Crystal, Symmetry, Case, Theory, Remark, Result
β-gallium oxide, -, "iron–hydrogen defect pair (Fe_{Ga}–H_{i}), at the Ga site with 6 O neighbors (average distance 2.00 Å), spin moment 5 μB in the +1 charge state and 4 μB in the 0 charge state, with the +1 charge state in a metastable structure", r²SCAN, -, "generalized coordinate change ΔQ, charge states +1/0 1.78 amu^½ Å; largest atomic displacement between the +1 and 0 charge states 0.43 Å"
otherwise clean InP(110) surface, -, "reaction C2H5* → C2H5(g) (desorption of a radical) at a surface In atom, with a bare neighbouring P atom, 1.47 nm² surface cell", HSE06-D3(BJ)//r²SCAN+rVV10, not checked against measurements, "desorption energy, ΔE_des 0.89 eV"
a-InGaZnO (In:Ga:Zn = 2:1:2), -, "In atom (neighbours O at 2.17, 2.18, 2.18, 2.22, 2.22 and 2.43 Å; nearest metal In at 3.09 Å; 3.34 Å from the defect) at interstitial H (charge +1; as a hydroxyl; nearest metals Ga at 2.4 Å, Zn at 2.4 Å, Ga at 2.9 Å, Zn at 3.0 Å and In at 3.3 Å)", HSE06 on r²SCAN geometries, "such values missed their lab check, which had only other elements; a learned potential made the glass; the sign means little, as η is near 1", C_Q(¹¹⁵In) 160 MHz; EFG tensor asymmetry 0.97
amorphous HfO2 on an amorphous Al2O3 substrate, -, "O vacancy (charge +2; 0.1 Å into the amorphous Al2O3 from the interface; nearest its centre are O at 2.1 Å, Al at 2.1 Å and O at 2.4 Å) in a stack", PBEsol on HSE06 geometries, atoms' shifts narrowly missed their lab check; one small model of the interface; includes a wider rearrangement of the stack; atoms move off their sites; a lower structure may be missing, "defect-induced O 1s core-level binding-energy shift without final-state effects, for an individual atom 2.1 Å from the defect centre 0.74 eV; defect-induced Al 2p core-level binding-energy shift without final-state effects, for an individual atom 2.1 Å from the defect centre 0.23 eV; defect-induced O 1s core-level binding-energy shift without final-state effects, for an individual atom 2.4 Å from the defect centre 0.57 eV; defect-induced Hf 4f core-level binding-energy shift without final-state effects, for an individual atom 2.4 Å from the defect centre 0.32 eV; defect-induced O 1s core-level binding-energy shift without final-state effects, for an individual atom 2.5 Å from the defect centre 0.45 eV; initial-state contribution to the defect-induced O 1s binding-energy shift ΔEB of an individual atom 2.7 Å from the defect center (algebraically lower of 2 distinct shifts at that distance) 0.47 eV"
amorphous Ga-Zn oxide (Ga:Zn = 1:1), -, "Ga atom (bonded to 4 O; 3.28 Å from the defect) at an O vacancy (charge 0; the missing O was bonded to 1 Ga and 2 Zn; nearest metals Ga at 1.5 Å, Zn at 1.8 Å, Zn at 2.1 Å, Ga at 2.8 Å and Ga at 3.3 Å)", LAK on r²SCAN geometries, "such values missed their lab check; a learned potential made the glass; the sign means little, as η is near 1", nuclear quadrupole coupling constant C_Q of ⁷¹Ga -11.6 MHz
"gallium zinc oxide (amorphous, 1 Ga per 2 Zn)", -, "Ga atom (bonded to 4 O; 3.94 Å from the defect) at interstitial H (charge -1; as H on metal; nearest metals Zn at 1.7 Å, Zn at 1.8 Å, Zn at 2.7 Å, Zn at 3.0 Å and Zn at 3.3 Å)", r²SCAN, "not checked against measurements; a learned potential made the glass; usually not the lowest form at this charge; includes a lasting rearrangement of the glass; without the cell's charged background, about 0.2 eV higher per unit of positive charge; with the core hole its sign may differ", "Ga 1s binding energy shift without final-state effects, relative to the Ga average in the defect-free film -0.22 eV; initial-state chemical shift of the Ga 1s XPS binding energy from the same atom's defect-free value -0.04 eV"
"gallium zinc oxide (amorphous, 2 Ga per 1 Zn)", -, "48 Ga atoms, pristine, quenched model 5", LAK on r²SCAN geometries, such values missed their lab check; a learned potential made the glass, average magnitude of the ⁷¹Ga quadrupole coupling constant C_Q over all Ga atoms 16.2 MHz; site-averaged magnitude of the ⁷¹Ga NMR quadrupolar coupling C_Q (33 sites with 4 O in the first coordination shell) 15.8 MHz; site-averaged magnitude of the ⁷¹Ga NMR quadrupolar coupling C_Q (15 sites with 5 O in the first coordination shell) 16.9 MHz
reaction Co(EtCp)2(g) + Si2Cl6(g) + 8 H2(g) → CoSi2(s) + 7 C2H4(g) + 6 HCl(g), -, -, RPBE//rev-vdW-DF2, "this method missed its lab check, putting depositions too far uphill", reaction energy without zero-point or thermal corrections 3.18 eV; reaction free energy at 200 °C with each gas at 1 bar 0.59 eV; reaction free energy at 300 °C with each gas at 1 bar -0.04 eV; reaction free energy at 400 °C with each gas at 1 bar -0.65 eV
wurtzite gallium nitride, P6_3mc, "indium–vacancy defect pair (In_{Ga}–V_{N}), charge +2, spin 1/2, about Cs symmetry, nucleus: Ga with 4 N at 1.94 to 1.95 Å, 3.29 Å from the atom with the most spin, mean of 2 alike", PBEsol on HSE06 geometries, "rough, as it's sensitive to the k-mesh; the isotropic part lacks core polarization", "⁶⁹Ga isotropic hyperfine coupling 22.4 MHz; b(⁶⁹Ga) (axial hf term, A∥ = a + 2b) 1.87 MHz"
C11b MoSi2 with As substituted on Si sites at the (114)[1-10] symmetric tilt grain boundary, -, 1 solute atom per 0.81 nm², GGA-PBEsol, not checked against measurements, min E_seg vs. substitutional solute in bulk MoSi2 (E_seg < 0: segregation favored) -0.47 eV
diamond cubic silicon, -, "sulfur–zinc defect pair (S_{Si}–Zn_{Si}), charge +1, spin 1/2, about Cs symmetry, nucleus: Si with 4 Si at 2.35 to 2.37 Å, 2.36 Å from the atom with the most spin, mean of 2 alike", PBEsol on HSE06 geometries, probably depends on the cell's size, spin density integrated over the atom's Voronoi cell 0.030 electrons
the reaction NH* → H* + N* on Al/Co-terminated CoAl(110) precovered with 14.3 Al per nm², -, 0.91 nm² cell, harmonic transition-state theory on RPBE//rev-vdW-DF2, -, "200 °C forward rate constant, log10(k/s⁻¹) -3.3; 300 °C forward rate constant, log10(k/s⁻¹) -0.4; 400 °C forward rate constant, log10(k/s⁻¹) 1.7"
"one CH4 molecule on suspended single-layer hexagonal BN containing an 16-atom vacancy of four rings fused as in pyrene, with 10 edge atoms each passivated by a single H", -, "saddle-point configuration for permeation, upper denotes one of the optimized defect's two different faces", r²SCAN+rVV10, "the top lies outside the opening, and another way may avoid it", maximum C–H bond distance in the guest molecule 1.090 Å; aperture widening (mean in-plane retreat of the nearest H atoms from the guest) 0.01 Å; aperture widening (mean in-plane retreat of the nearest B atoms from the guest) 0.01 Å; displacement of the most displaced sheet atom 0.73 Å; sheet distortion energy ΔE_dist 0.01 eV; total spin moment Ms 0.00 μB
wurtzite aluminum nitride, P6_3mc, "boron–lithium defect pair (B_{Al}–Li_{Al}), charge 0, spin 1, about C1 symmetry, nucleus: B with 4 N at 1.61 to 1.66 Å, part of the defect, 1.61 Å from the atom with the most spin", r²SCAN on HSE06 geometries, -, nuclear quadrupole coupling constant of ¹¹B 0.29 MHz; spin density integrated over the atom's Voronoi cell -0.016 electrons
Ti(0001) with 3.4 Br per nm² on its terrace, -, "etch step *TiBr3 + *Br → TiBr4(g) (the Ti is an adatom, and takes Br from the terrace), 1.19 nm² cell", rev-vdW-DF2//r²SCAN+rVV10, not checked against measurements; its electronic state is in doubt; r2SCAN+rVV10's magnetism here may be an artefact, desorption energy of the gaseous reaction product 5.73 eV
ferroelectric o-phase (Pca21) ZrO2 (001) layer between two grounded Ti-terminated TiN (111) contacts, -, "8 cation planes thick, rock-salt TiN strained to fit the film, abrupt single-domain model, polarization counted from cubic fluorite, with 1/2 O added and 1/2 H added for each outermost cation at its top interface", PBEsol on r²SCAN+rVV10 geometries, "not checked against measurements; a band edge is near the Fermi level in r2SCAN+rVV10, so carriers may spill into the film; electrons in the film probably pin an interface's barrier; such voltages were far off in lab checks, mostly with the wrong sign", built-in potential at zero displacement field (top minus bottom electron barrier) 0.19 V